Computed values

We ran r2SCAN on TaMo2C2 (No. 62) and found that its volume is 11.9 Å³ per atom.

We ran r²SCAN+U on Na11Cu7O12 (No. 8) and found that its volume is 12.0 Å³ per atom.

We ran r²SCAN+rVV10 on Ag2Nb2S5 (P21/m) and found that its volume is 18.6 Å³ per atom.

We ran r2SCAN on HfNbSi2 (P4/mbm) and found that its volume is 16.3 Å³ per atom.

We ran r2SCAN on CuIn3Si2 (No. 2) and found that its volume is 21.8 Å³ per atom.

We ran r²SCAN+U+rVV10 on CsFe12Si16O48 (No. 5) and found that its volume is 12.8 Å³ per atom.

When Ca9C2Sb2Te (P-3m1) is calculated with r2SCAN, the volume is 27.0 Å³ per atom.

We ran r²SCAN+rVV10 on AgGeSiTe4 (C2/c) and found that its volume is 31.4 Å³ per atom.

We ran r²SCAN+U on CuMgFeO3 (Cm) and found that its volume is 10.8 Å³ per atom.

We ran r²SCAN+U on LiFeGeO4 (No. 20) and found that its volume is 13.0 Å³ per atom.

When YNiTiS5 (No. 1) is calculated with r²SCAN+rVV10, the volume is 19.6 Å³ per atom.

When MnIr2O5 (C2/m) is calculated with r²SCAN+U, the volume is 11.1 Å³ per atom.

When Cu2Mo2Te5 (No. 1) is calculated with r²SCAN+rVV10, the volume is 23.9 Å³ per atom.

We ran r2SCAN on LiFe2Ni3Sb3 (No. 44) and found that its volume is 16.5 Å³ per atom.

We ran r2SCAN on Sc2HfN (No. 166) and found that its volume is 17.5 Å³ per atom.

We ran r2SCAN on AlRhZrO5 (No. 186) and found that its volume is 10.6 Å³ per atom.